DFT results

the gas-phase abstraction SiH(N(CH3)2)3 + H → Si(N(CH3)2)3 + H2 by PBE0-D3(BJ)//ωB97X-D3(BJ) (remark: the same calculation in ωB97M-V missed its lab check on activation energies; part of the path wasn't followed, so the barrier may be higher) → activation enthalpy at 298 K (from separated reactants, doublet path) -6.5 kJ/mol
the gas-phase addition OsO4 + H2 → OsO2(OH)2 by PBE0-D3(BJ)//ωB97X-D3(BJ) (remark: not checked against measurements) → activation enthalpy at 298 K (from separated reactants, singlet path) 88.0 kJ/mol
gas-phase reaction Ir(acac)3 → Ir(acac)2(CH3) + CH3C(O)CHCO, acac: acetylacetonate by ωB97M(2)//PBE0-D3(BJ) (remark: the same calculation in ωB97M-V missed its lab check on main-group barriers; a bond opens before this saddle, over an unknown barrier) → activation enthalpy at 298 K (one step) 370.0 kJ/mol
gas-phase reaction Hdmap → CH3CHCHN(CH3)CH3 + H2O, Hdmap: 1-dimethylamino-2-propanol by r2SCAN+rVV10//PBE0-D3(BJ) (remark: the same calculation in ωB97M-V missed its lab check on main-group barriers) → activation enthalpy at 298 K (one step) 258.9 kJ/mol
gas-phase reaction CaEt2 → CaHEt + C2H4 by PBE0-D3(BJ) (remark: not checked against measurements; the saddle lies below the separated products) → activation enthalpy at 298 K (one step) 75.1 kJ/mol, activation entropy at 298 K and 1 bar (one step) -2 J/(mol K)
gas-phase oxidative addition of CH3OH to PtCl2(CO) to form PtH(CH3O)Cl2(CO) by CCSD(T)//ωB97X-D3(BJ) (remark: the same calculation in ωB97M-V missed its lab check on activation energies; its basis overbinds saddles with such heavy atoms, so the barrier is probably too low) → activation enthalpy at 298 K (from separated reactants, singlet path) 61.1 kJ/mol
gas-phase oxidative addition of HCl to CoCl2 to form CoHCl3 by r2SCAN-D4//ωB97X-D3(BJ) (remark: the same calculation in ωB97M-V missed its lab check on activation energies; spin-contaminated) → activation enthalpy at 298 K (from separated reactants, doublet path) 105.5 kJ/mol
gas-phase reaction ZnBr2 + HF → ZnFBr + HBr by ωB97M-V//PBE0-D3(BJ) (remark: not checked against measurements; the saddle lies below the separated products; the barrier from the reactants' complex may be much higher) → activation enthalpy at 298 K (one step, from separated reactants) 47.2 kJ/mol, Gibbs energy of activation at 298 K and 1 bar (one step, from separated reactants) 81 kJ/mol, Gibbs energy of activation at 500 K and 1 bar (one step, from separated reactants) 105 kJ/mol, Gibbs energy of activation at 700 K and 1 bar (one step, from separated reactants) 128 kJ/mol
the gas-phase reaction GaH2I → GaH + HI by CCSD(T)//PBE0-D3(BJ) (remark: not checked against measurements) → activation enthalpy at 298 K (one step) 192.4 kJ/mol
gas-phase reaction Mg(NMe2)2 + NH3 → Mg(NH2)(NMe2) + HNMe2 by ωB97M(2)//PBE0-D3(BJ) (remark: not checked against measurements; the saddle lies below the separated products; the reactants first form a complex; the barrier from the reactants' complex may be much higher) → activation enthalpy at 298 K (one step, from separated reactants) -56.6 kJ/mol
homogeneous gas-phase silylation step NbCl5 + SiH4 → Nb(SiH3)Cl4 + HCl by PBE0-D3(BJ)//ωB97X-D3(BJ) (remark: not checked against measurements) → activation enthalpy at 298 K (from separated reactants, singlet path) 103.0 kJ/mol
gas-phase ligand exchange SiHCl3 + Al(N(CH3)2)3 → SiHCl2N(CH3)2 + Al(N(CH3)2)2Cl by PW6B95-D3(BJ)//ωB97X-D3(BJ) (remark: not checked against measurements) → activation enthalpy at 298 K (from separated reactants, singlet path) -18.2 kJ/mol
gas-phase reaction HfCpCl3 + SiH3OH → Hf(OSiH3)CpCl2 + HCl, second reactant: a molecular model of a lone silanol, in its smallest model; surface modeled: silica by ωB97M-V//ωB97X-D3(BJ) (remark: not checked against measurements) → activation enthalpy at 298 K (from separated reactants, singlet path) 5.6 kJ/mol
homogeneous gas reaction VOCl3 + N2H4 → V(NH2NH)(OH)Cl3 (addition route) by CCSD(T)//ωB97X-D3(BJ) (remark: not checked against measurements; its basis overbinds saddles with such heavy atoms, so the barrier is probably too low) → activation enthalpy at 298 K (from separated reactants, singlet path) 86.4 kJ/mol
the gas-phase reaction AlH2(MeCp) → AlH + MeCpH, MeCpH: 1-methylcyclopentadiene by PBE0-D3(BJ) (remark: the same calculation in ωB97M-V missed its lab check on main-group barriers; the saddle lies below the separated products; a bond opens before this saddle, over an unknown barrier) → activation enthalpy at 298 K (one step) 201.6 kJ/mol, activation entropy at 298 K and 1 bar (one step) -8 J/(mol K)
gas-phase reaction SbH2Br → SbH + HBr by PBE0-D3(BJ) (remark: not checked against measurements; the products need a change of spin) → activation enthalpy at 298 K (one step) 196.3 kJ/mol, activation entropy at 298 K and 1 bar (one step) 10 J/(mol K)